r²SCAN with HSE06 band edges predicts that aluminum on the silicon site in monoclinic BaSi7N10 [Pc, #7] (Wyckoff position 2a at (0.11, 0.38, 0.36), chemical potentials most favourable to the defect) (remark: further charges may be stable) has a formation energy in the 0 charge state with the Fermi level at the valence band maximum of 1.73 eV and a formation energy in the -1 charge state with the Fermi level at the valence band maximum of 2.98 eV. r²SCAN gives a neutral missing barium atom in cubic Ba6Mg23 [Fm-3m, #225] (Ba-rich growth conditions) a defect formation energy without geometry optimisation of 2.13 eV and a change in net magnetic moment of -0.1 μB. r²SCAN+rVV10 gives a random alloy of Pb0.733Rh0.267Se [Fm-3m] (remark: The cell didn't keep the structure that is given, since its atoms moved up to 1.4 Å from their sites and it was strained by 7%, so its values are those of a distorted form) a mixing enthalpy of 74.4 meV atom⁻¹, an interaction parameter Ω of 0.760 eV per shared site, a net spin magnetic moment per atom of 0.03 μ_B/atom, a ρ of 8.33 g cm⁻³ and an excess volume relative to Vegard's law of 2.6 %. HSE06 gives a defect pair of arsenic on the silicon site and boron on the silicon site in low quartz (silica) a binding energy E_b (positive means attraction) for E_F at the VBM of -0.02 eV, a binding energy E_b (positive means attraction) for E_F at midgap of 1.42 eV and a binding energy E_b (positive means attraction) for neutral pair from neutral constituents of 3.97 eV. r²SCAN predicts that a (001)-oriented surface of monoclinic Y4Al2O9 (YAM) [P2_1/c, #14] (top layer O, then O and Y) has an offset of occupied surface levels above the VB edge of 1.13 eV, a surface LUMO depth below the bulk conduction band minimum of 1.24 eV and a scalar surface stress ½ Tr f (positive if tensile) of 1.2 N/m. r²SCAN with HSE06 band edges predicts that Mg vacancy in Mg3(BO3)2 [Pnnm] (site 2a at 0 0 0, in the growth that favours it most) has a formation energy in the +2 charge state with the Fermi level at the valence band maximum of 3.08 eV, a formation energy in the -1 charge state with the Fermi level at the valence band maximum of 4.91 eV and a formation energy in the -2 charge state with the Fermi level at the valence band maximum of 7.83 eV. r²SCAN gives a neutral missing aluminum atom in orthorhombic MnAl6 (Wyckoff site 8f, x = 0, y = 0.36, z = 0.1, Al-rich chemical potential) a defect formation energy without geometry optimisation of 1.16 eV and a change in net magnetic moment of 0.4 μB. r²SCAN predicts that the (114) surface of D023 MnPd3 [I4/mmm] (ending in MnPd3 over MnPd3) has a scalar surface stress ½ Tr f (positive if tensile) of 1.7 N/m.